{"compound": "gaseous TiF4", "system": "p = 10 Pa, p(N2) = 100 Pa", "method": "ωB97M-V//PBE0-D3(BJ)", "remark": "not checked against measurements", "equilibrium monomer fraction at 100 °C (log10, fraction of formula units)": 0.0, "equilibrium monomer fraction at 200 °C (log10, fraction of formula units)": 0.0, "equilibrium monomer fraction at 300 °C (log10, fraction of formula units)": 0.0, "equilibrium monomer fraction at 400 °C (log10, fraction of formula units)": 0.0}
{"compound": "gaseous TaI5", "system": "p = 10 Pa, p(N2) = 100 Pa", "method": "ωB97M(2)//PBE0-D3(BJ)", "remark": "not checked against measurements", "equilibrium monomer fraction at 100 °C (log10, fraction of formula units)": 0.0, "equilibrium monomer fraction at 200 °C (log10, fraction of formula units)": 0.0, "equilibrium monomer fraction at 300 °C (log10, fraction of formula units)": 0.0, "equilibrium monomer fraction at 400 °C (log10, fraction of formula units)": 0.0}